Computed values

formula, case, theory, remark, result
a-InGaZnO4 obtained at a quenching rate of 3 K ps⁻¹, "O atom (bonded to 1 In, 1 Ga and 1 Zn; 3.24 Å from the defect) at an O vacancy holding one H (charge +1; as H on metal; the missing O was bonded to 1 In, 1 Ga and 1 Zn; nearest metals Ga at 1.9 Å, Zn at 1.9 Å, In at 2.2 Å, Ga at 3.5 Å and Ga at 3.5 Å)", LAK on r²SCAN geometries, such values missed their lab check; a learned potential made the glass, oxygen-17 quadrupolar coupling C_Q 3.44 MHz
amorphous In-Ga-O with In:Ga = 1:5, "O atom (bonded to 2 Ga at 1.79 to 1.82 Å), defect-free quenched configuration #4", r2SCAN meta-GGA, such values missed their lab check; a learned potential made the glass, oxygen-17 quadrupolar coupling C_Q -6.74 MHz; EFG asymmetry parameter η 0.66
amorphous In-Zn-O with In:Zn = 1:3, "O atom (bonded to 1 In and 3 Zn; to 1 In and 2 Zn without the defect; 3.13 Å from the defect) at an O vacancy with one H 3.7 Å away (charge -1; as H on metal; the missing O was bonded to 4 Zn; the metals nearest to the vacant site are Zn at 1.3 Å, Zn at 1.7 Å, Zn at 1.7 Å, Zn at 2.8 Å and In at 3.3 Å)", LAK on r²SCAN geometries, "such values missed their lab check; a learned potential made the glass; it may ionize in a larger cell; metals trap two of the electrons, and in HSE06 such forms are almost never as stable as charge +1; includes a lasting rearrangement of the glass", oxygen-17 quadrupolar coupling C_Q 2.03 MHz
amorphous InGaZnO_x (In/Ga/Zn molar ratio 10/1/1), "O atom (bonded to 3 In; 2.90 Å from the defect) at an O vacancy with one H 2.7 Å away (charge -1; as H on metal; the missing O was bonded to 3 In; the metals nearest to the vacant site are Ga at 1.6 Å, In at 2.1 Å, In at 2.1 Å, In at 2.2 Å and In at 3.9 Å)", r2SCAN meta-GGA, "such values missed their lab check; a learned potential made the glass; it may ionize in a larger cell; metals trap two of the electrons, and in HSE06 such forms are almost never as stable as charge +1", oxygen-17 quadrupolar coupling C_Q 4.34 MHz; EFG asymmetry parameter η 0.45
amorphous Ga-Zn oxide (Ga:Zn = 1:2), "O atom (bonded to 4 Zn; 3.63 Å from the defect) at interstitial H (charge -1; as a hydroxyl; nearest metals Zn at 2.2 Å, Zn at 2.4 Å, Zn at 2.4 Å, Zn at 2.4 Å and Zn at 2.7 Å)", HSE06 on r²SCAN geometries, "such values missed their lab check; a learned potential made the glass; metals trap two of the electrons, and in HSE06 such forms are almost never as stable as charge +1; includes a lasting rearrangement of the glass", oxygen-17 quadrupolar coupling C_Q -2.13 MHz
amorphous In-Ga-Zn oxide (In:Ga:Zn = 2:1:3), "O atom (bonded to 2 In, 1 Ga and 1 Zn; 3.10 Å from the defect) at an O vacancy (charge 0; the missing O was bonded to 1 In, 1 Ga and 1 Zn; nearest metals Ga at 1.7 Å, Zn at 1.7 Å, In at 2.2 Å, In at 3.0 Å and Zn at 3.3 Å)", LAK on r²SCAN geometries, such values missed their lab check; a learned potential made the glass, oxygen-17 quadrupolar coupling C_Q -1.41 MHz
amorphous In-Ga-O with In:Ga = 1:1, "O atom (bonded to 2 In and 1 Ga; 2.87 Å from the defect) at an O vacancy with one H 4.3 Å away (charge -1; as H on metal; the missing O was bonded to 1 In and 2 Ga; the metals nearest to the vacant site are Ga at 1.6 Å, Ga at 1.7 Å, In at 1.8 Å, Ga at 2.7 Å and Ga at 4.2 Å)", LAK on r²SCAN geometries, "such values missed their lab check; a learned potential made the glass; metals trap two of the electrons, and in HSE06 such forms are almost never as stable as charge +1", oxygen-17 quadrupolar coupling C_Q 4.04 MHz
amorphous In-Ga-O with In:Ga = 3:1, "O atom (bonded to 4 In at 2.15 to 2.35 Å), defect-free quenched configuration #5", r2SCAN meta-GGA, such values missed their lab check; a learned potential made the glass, oxygen-17 quadrupolar coupling C_Q 1.94 MHz; EFG asymmetry parameter η 0.54